tetragonal SnAu2Y2 (space group P42/mnm, No. 136), gold-197 Mössbauer spectra
functional: r2SCAN
ΔEQ(Au): -1.12 mm/s
gold electric field gradient (Vzz): -10.5 ×10²¹ V/m²
asymmetry parameter of the electric field gradient at Au: 0.15

triclinic Co5Fe2 (space group P-1, No. 2)
functional: r2SCAN+SOC
MAE/V: 0.24 MJ/m³
magnetocrystalline anisotropy (MCA): 0.017 meV per magnetic atom
magnetocrystalline anisotropy field μ₀H_A: 0.27 T
magnetic hardness parameter κ: 0.24
theoretical (BH)_max: 423 kJ/m³

tetragonal HgCu2O4 (space group I41/a, No. 88), F(O) defect, equilibrated with the crystal's decomposition phases
functional: r2SCAN with HSE06 band edges
remark: further charges may be stable
defect formation enthalpy with the Fermi energy at midgap: 0.26 eV

CdO (space group P63mc)
functional: HSE06+SOC
intrinsic conductivity normalised by the relaxation time τ at 600 K: 0.00032 ×10¹⁸ per Ω m s
intrinsic conductivity normalised by the relaxation time τ at 900 K: 0.016 ×10¹⁸ per Ω m s

rhombohedral ordered Na0.5Li0.5HgF3 (space group R-3, No. 148)
functional: r2SCAN
mercury electric field gradient (Vzz): 28.9 ×10²¹ V/m²
asymmetry parameter of the electric field gradient at Hg: 0.00
Hg quadrupolar coupling magnitude: 270 MHz
position of the highest-frequency peak in the mercury NQR spectrum: 135 MHz

tetragonal GaIrBa (space group P4/nmm, No. 129), iridium-193 Mössbauer spectra
functional: r2SCAN+rVV10
ΔEQ(Ir): 4.11 mm/s
iridium electric field gradient (Vzz): 26.6 ×10²¹ V/m²
asymmetry parameter of the electric field gradient at Ir: 0.00

monoclinic ordered SnTe0.2S0.8 (space group C2/m, No. 12), free carriers (electrons)
functional: r2SCAN+SOC
remark: The undoped crystal's own electrons and holes change the coefficient by 10 μV/K or more up to 10¹⁹ per cm³ at 300 K, up to 10²⁰ at 600 K and up to 10²⁰ at 900 K, and the second set's often at heavier doping and lower temperature too. Those values, of which some even have their sign reversed, hang on the gap, and on giving electrons and holes the same relaxation time. r2SCAN can close a real gap. HSE06 gives these bands no gap
Seebeck coefficient α for a doping density of 1e+18/cm³ at 900 K: 3 uV/K
Seebeck coefficient α for a doping density of 1e+19/cm³ at 900 K: -23 uV/K

monoclinic BiLaBa2O6 (space group C2/m, No. 12), Mn(Bi) defect, Δμ at the growth limit of lowest defect ΔHf
functional: r2SCAN with HSE06 band edges
remark: further charges may be stable
defect formation enthalpy with the Fermi energy at midgap: 1.42 eV

monoclinic Mn2Hf2Si2C (space group C2/m, No. 12)
functional: r2SCAN+SOC
MAE/V: 1.39 MJ/m³
magnetocrystalline anisotropy (MCA): 0.42 meV per magnetic atom

monoclinic Au2NiBa8 (space group C2/m, No. 12)
functional: r2SCAN
average QTAIM charge of Ba: 0.70 e
average QTAIM charge of Ni: -1.84 e
average QTAIM charge of Au: -1.87 e

Imma MgB7(010) deposited on C2/m BiSe2(100)
functional: r2SCAN+rVV10 with HSE06 band edges
ΔEv (film relative to the substrate): -0.33 eV
ΔEc (film relative to the substrate): 1.11 eV

rhombohedral Sn3Bi2Te2S4 (space group R-3m, No. 166), free carriers (electrons)
functional: HSE06+SOC
(S²σ/τ)_max at T = 300 K subject to abs(S) ≥ 100 μV/K: 1.5 ×10¹⁰ W/(m K² s)
(S²σ/τ)_max at T = 600 K subject to abs(S) ≥ 100 μV/K: 5.5 ×10¹⁰ W/(m K² s)
(S²σ/τ)_max at T = 900 K subject to abs(S) ≥ 100 μV/K: 27 ×10¹⁰ W/(m K² s)

trigonal AlCaSiH (space group P3m1, No. 156), temp. 600 K
functional: r2SCAN
100 × τ_4ph⁻¹/τ_total⁻¹ for heat-carrying modes: 28

TaN on a Ga2AsSb(110) substrate
functional: r2SCAN
interface energy per unit area: 0.82 J m⁻²

monoclinic TaYEu2O6 (space group P21/c, No. 14)
functional: r2SCAN+U
Néel transition temperature: 4.3 K
mean-field transition temperature TMF: 5.0 K
Curie–Weiss temperature: 2.3 K
magnon energy bandwidth: 0.48 meV
spin-wave velocity vsw (maximum): 0.098 km/s

tetragonal GaZn2Mn (space group P4/mmm, No. 123)
functional: r2SCAN+SOC
m_orb(Mn) for M ∥ c: 0.016 Bohr magnetons
m_orb(Ga) for M ∥ c: -0.003 Bohr magnetons
Mn orbital moment for magnetization along the a axis: 0.014 Bohr magnetons
Ga orbital moment for magnetization along the a axis: -0.001 Bohr magnetons

rhombohedral GaInO3 (space group R-3, No. 148), Cl(O) defect, Δμ at the growth limit of lowest defect ΔHf
functional: r2SCAN with HSE06 band edges
remark: further charges may be stable
formation energy (charge +1, Fermi level at VBM): -0.93 eV

La2FeRhSi2 (space group P-4m2)
functional: r2SCAN+SOC
m_orb(Fe) for M ∥ c: 0.036 Bohr magnetons
Fe orbital moment for magnetization along the a axis: 0.065 Bohr magnetons

orthorhombic Rh4RuCo (space group Pmmm, No. 47)
functional: r2SCAN+SOC
MAE/V: 0.34 MJ/m³
magnetocrystalline anisotropy (MCA): 0.17 meV per magnetic atom

monoclinic Pt3RhTa (space group C2/c, No. 15)
functional: r2SCAN
asymmetry parameter of the electric field gradient at Ta: 0.30

tetragonal AuCo4Ti5 (space group P4/mmm, No. 123), gold-197 Mössbauer spectra
functional: r2SCAN
ΔEQ(Au): -1.40 mm/s
gold electric field gradient (Vzz): -13.2 ×10²¹ V/m²
asymmetry parameter of the electric field gradient at Au: 0.00

Ba5BiAs2 (space group I4/mcm)
functional: r2SCAN+rVV10
arsenic electric field gradient (Vzz): 2.46 ×10²¹ V/m²

tetragonal CoMoSrP2 (space group I-4m2, No. 119)
functional: r2SCAN
remark: With all its spins parallel, the crystal lies 22 meV per spin above this order in r2SCAN, which is far more than in the model. So its spins don't follow the model, and none of these values can be relied on
Curie–Weiss temperature: 370 K

trigonal Ir2Ni (space group P-3m1, No. 164)
functional: r2SCAN
Ir quadrupolar coupling magnitude: 44.5 MHz
position of the highest-frequency peak in the iridium NQR spectrum: 22.3 MHz